Computed values

At the r²SCAN (our DFT code, relaxing) level, a Σ5(210) grain boundary in Cu with C in hole 1 and C in hole 2 shows an average segregation energy per defect of -1.36 eV, a grain boundary formation energy of -2.05 J/m^2 and a GB excess volume of 1.18 Å.

At the PET-MAD (a learned potential, grain ang: 16, relaxed ang: 12) level, the Σ9(114) W GB interstitially co-doped with H (position 1) and C (position 3) shows an average segregation energy per defect of -1.74 eV and a GB excess volume of 0.506 Å.

At the PET-MAD (a learned potential) level, a Σ7(111) twist GB in copper containing substitutional phosphorus at the compressed site shows an average segregation energy per defect of -0.119 eV, a grain boundary formation energy of 0.321 J/m^2 and a GB excess volume of 0.427 Å.

At the r2SCAN level, a (11-24) grain boundary in Ru, second form, with S in hole 2 shows an average segregation energy per defect of -2.51 eV, a grain boundary formation energy of 0.838 J/m^2, a GB excess volume of 0.617 Å and a RA product of 0.7821 fΩ m².

At the PET-MAD (a learned potential) level, the (10-11) ruthenium grain boundary containing a substitutional carbon impurity at its compact site shows an average segregation energy per defect of 0.0304 eV and a GB excess volume of 0.546 Å.

According to PET-MAD (a learned potential), a Σ5(210) rhodium grain boundary with sulfur segregated to interstitial site 1 and silicon to the compressed substitutional site has an average segregation energy per defect of -1.32 eV, a grain boundary formation energy of -1.25 J/m^2 and a GB excess volume of 1.58 Å.

According to PET-MAD (a learned potential), a Σ3 (110) twist grain boundary in Mo with a vacancy at the loose site has an average segregation energy per defect of -0.265 eV and a GB excess volume of 0.533 Å.

According to r²SCAN (our DFT code, relaxing), a Σ9(114) grain boundary in Cu with O in hole 1 and O for its roomy atom has an average segregation energy per defect of -0.593 eV, a grain boundary formation energy of 0.0103 J/m^2 and a GB excess volume of 0.789 Å.

According to PET-MAD (a learned potential), a Σ17(410) copper grain boundary with sulfur atoms occupying interstices 1 and 2 has an average segregation energy per defect of -0.933 eV and a GB excess volume of 1.56 Å.

At the PET-MAD (a learned potential) level, the Σ13(510) GB of Mo (structure II, one S_Mo each at the loosely and tightly packed sites) shows an average segregation energy per defect of -2.46 eV and a GB excess volume of 0.665 Å.

At the r²SCAN (VASP, on a learned potential's structure, coarse mesh) level, a Σ9(221) grain boundary in Ir with S in hole 1 and S in hole 2 shows an average segregation energy per defect of -2.21 eV.

At the r2SCAN level, the ruthenium (10-14) grain boundary in its second configuration with one tight site vacant per 2-fold cell shows an average segregation energy per defect of -1.95 eV, a grain boundary formation energy of 2.15 J/m^2, a GB excess volume of 0.290 Å and a RA product of 0.646 fΩ m².

According to r²SCAN (VASP, on a learned potential's structure, coarse mesh), the ruthenium (10-14) grain boundary interstitially co-doped with carbon (sites 1 and 3) and oxygen (site 2) has an average segregation energy per defect of -1.25 eV and a grain boundary formation energy of -0.265 J/m^2.

According to PET-MAD (a learned potential), the O-doped Mo Σ9(114) grain boundary (O replacing Mo at the open site) has an average segregation energy per defect of -2.58 eV, a grain boundary formation energy of -0.115 J/m^2 and a GB excess volume of 0.463 Å.

At the r2SCAN level, the Co Σ9(114) GB (model 2) with two interstitial F atoms at positions 1 and 3 shows an average segregation energy per defect of -2.05 eV, a grain boundary formation energy of -1.34 J/m^2 and a GB excess volume of 0.984 Å.

According to r2SCAN, a (20-23) grain boundary in Ru with O in hole 1 and O in hole 3 has an average segregation energy per defect of -1.66 eV and a GB excess volume of 0.844 Å.

At the PET-MAD (a learned potential) level, the Σ13(320) boundary of Mo with S and O co-segregated to the spacious and compact substitutional sites, respectively shows an average segregation energy per defect of -2.33 eV, a grain boundary formation energy of -0.394 J/m^2 and a GB excess volume of 0.772 Å.

At the PET-MAD (a learned potential) level, the Ir Σ19(331) GB (structure 2) with a vacancy at the compressed site shows an average segregation energy per defect of -1.77 eV, a grain boundary formation energy of 1.33 J/m^2 and a GB excess volume of 0.314 Å.

According to PET-MAD (a learned potential), the C-doped Mo Σ7(123) grain boundary (structure II, interstitial position 3) has an average segregation energy per defect of -1.48 eV and a GB excess volume of 0.350 Å.

At the r²SCAN (our DFT code, on a learned potential's structure, mesh ang: 32) level, Rh Σ11(113) with Si_i at GB site 1 shows an average segregation energy per defect of -0.379 eV and a grain boundary formation energy of -0.0148 J/m^2.

According to PET-MAD (a learned potential), a Σ5(210) grain boundary in Ir with B at interstitial site 1 and C at interstitial site 2 (2-fold supercell) has an average segregation energy per defect of -0.951 eV, a grain boundary formation energy of 0.462 J/m^2 and a GB excess volume of 0.594 Å.

At the PET-MAD (a learned potential) level, a Σ17(530) grain boundary in W, second form, with B in hole 1 and B in hole 2 shows an average segregation energy per defect of -3.51 eV, a grain boundary formation energy of -1.27 J/m^2 and a GB excess volume of 0.542 Å.

At the PET-MAD (a learned potential) level, a Σ17(410) grain boundary in Ir with Cl in hole 1 and Cl for its roomy atom shows an average segregation energy per defect of -1.97 eV and a GB excess volume of 1.66 Å.

According to r²SCAN (VASP, on a learned potential's structure, coarse mesh), a Σ13(134) grain boundary in Mo with O at interstitial site 3, C at the roomy substitutional site and a vacancy at the tight site has an average segregation energy per defect of -1.16 eV and a grain boundary formation energy of 1.72 J/m^2.